{"compound": "La-Cu-Al-Sn compound La2Cu4AlSn3", "space_group": "P-4m2", "system": "neutral Al-on-La antisite defect (Al_La), 30-atom cell, from the pure elements", "method": "mBEEF", "remark": "doubtful: it includes the strain energy of another functional's geometry", "formation energy [eV]": 3.97}
{"compound": "VNi3RuSi3 (vanadium nickel ruthenium silicide)", "space_group": "I212121", "method": "PBEsol", "ρ_calc [g/cc]": 7.416, "mean distance to the closest neighbouring atom [Å]": 2.396, "cell parameter a [Å]": 5.394, "b-axis length [Å]": 5.401, "lattice parameter c [Å]": 12.68, "average distance between Ru and its 14 nearest neighbours [Å]": 2.654}
{"compound": "Ge3Se4", "space_group": "C2/m", "system": "(110) facet, 3.6 Å film", "method": "HSE06", "theoretical electronic band gap [eV]": 0.00}
{"compound": "BaMgAl2Si (barium magnesium aluminum silicide)", "space_group": "Imm2", "system": "neutral Ba vacancy (V_Ba), 25-atom cell", "method": "r²SCAN+D3(BJ)-ATM", "density of states within about 0.4 eV of the Fermi energy [states/eV per atom]": 0.268}
{"compound": "HfTiNi2Si2 (hafnium titanium nickel silicide)", "space_group": "R3m", "method": "r2SCAN", "cell parameter a [Å]": 3.991, "lattice parameter c [Å]": 19.63}
{"compound": "Ba2GeO2S2", "space_group": "P21/m", "system": "(010) facet, 6.1 Å film", "method": "PBEsol", "IP [eV]": 5.42}
{"compound": "Ce2N2Se", "space_group": "P-3m1", "system": "(10-11) facet, 9.1 Å film", "method": "r2SCAN", "E_vac − E_CBM [eV]": 1.67}
{"compound": "V-Mo compound VMo3", "space_group": "Immm", "system": "(010) facet, 10.9 Å film", "method": "HSE06", "theoretical electronic band gap [eV]": 0.00}
{"compound": "InSbSe", "space_group": "Pm", "system": "sheet, 2 layers", "method": "HISS", "theoretical smallest direct gap [eV]": 1.980, "harmonic average of the effective mass of holes over crystal directions [m₀]": 1.548}
{"compound": "Sc-Ni-Zn compound Sc2Ni2Zn", "system": "thin (010)-oriented layer, about 8 Å thick (on the ordered crystal's own axes), with Ir for the outermost Ni", "method": "r2SCAN", "theoretical electronic band gap [eV]": 0.00}
{"compound": "Y-Ni-In compound YNi2In", "space_group": "P63/mmc", "system": "(10-10) facet, 11.3 Å film", "method": "HSE06", "WF [eV]": 3.40}
{"compound": "La2IrRhB2N2", "space_group": "P-4m2", "system": "(001) facet, 15.0 Å film", "method": "HSE06", "remark": "doubtful: it includes the strain energy of another functional's geometry", "surface energy per unit area [J m-2]": 0.99}
{"compound": "In3Ga5P8 (indium gallium phosphide)", "space_group": "Amm2", "system": "substitutional Si on the P site (Si_P) (site 1 of 5), 1 in 16", "method": "r2SCAN", "cell parameter a [Å]": 3.940, "b-axis length [Å]": 15.92, "lattice parameter c [Å]": 11.38, "mean dopant–neighbour distance over the 4 closest atoms [Å]": 2.475, "relative change in mean atomic volume [%]": 0.421}
{"compound": "GaAlPAs", "space_group": "P3m1", "system": "neutral Al-on-P antisite defect (Al_P), 36-atom cell", "method": "rSCAN", "remark": "doubtful: the moment doesn't fit the electron count, so bands are partly filled on this k-mesh", "total magnetic moment per cell [μ_B]": 1.458, "largest local spin magnetic moment μ_spin [μ_B]": 0.153}
{"compound": "HfTaS2Se2", "system": "two-dimensional (2D) nanosheet", "method": "r²SCAN+rVV10", "remark": "doubtful", "WF [eV]": 4.93}
{"compound": "La5Si2Te", "space_group": "Fmmm", "method": "HISS+SOC", "density of states within about 0.4 eV of the Fermi energy [states/eV per atom]": 0.965}
{"compound": "Ba2UMnO6 (barium uranium manganese oxide)", "space_group": "Fm-3m", "system": "neutral U-on-Mn antisite defect (U_Mn), 40-atom cell", "method": "PBEsol+U+SOC", "remark": "doubtful: the moment doesn't fit the electron count, so bands are partly filled on this k-mesh", "theoretical largest eigenvalue gap in the neighborhood of the Fermi level [eV]": 1.347, "theoretical energy gap between occupied and unoccupied states [eV]": 0.000}
{"compound": "Ga3PAs2", "space_group": "C2221", "system": "neutral As-on-Ga antisite defect (As_Ga) (next to 2 As and 2 P), 24-atom cell, from the pure elements", "method": "mBEEF", "remark": "doubtful: it includes the strain energy of another functional's geometry", "formation energy [eV]": 2.56}
{"compound": "tantalum hemicarbide (Ta2C)", "space_group": "P-31m", "system": "(10-10) facet, 7.8 Å film", "method": "r²SCAN+SOC", "WF [eV]": 3.52}
{"compound": "CoAu3Al6", "space_group": "P3m1", "system": "Cu substituting for Au (next to 7 Al), 1 in 12", "method": "r2SCAN", "density of states within about 0.4 eV of the Fermi energy [states/eV per atom]": 0.215}
{"compound": "CaPt3B (calcium platinum boride)", "space_group": "P-31m", "system": "neutral interstitial B (B_i), 30-atom cell, from the pure elements", "method": "PET-MAD-S 1.6 (machine-learned potential)", "formation energy [eV]": 0.28}
{"compound": "TiCoAgAl", "space_group": "P4mm", "method": "PBEsol", "lowest ω_opt(Γ) (< 0 if imaginary) [cm-1]": 105.4}
{"compound": "Sr5InGe2", "space_group": "Fmmm", "system": "Pb substituting for In, 1 in 4", "method": "PET-OMAD-S (machine-learned potential)", "substitution energy [eV]": -0.80}
{"compound": "Mg3Sn2ZnO6 (magnesium tin zinc oxide)", "space_group": "Pm", "method": "rVV10", "cell parameter a [Å]": 3.769, "b-axis length [Å]": 4.204, "lattice parameter c [Å]": 10.08}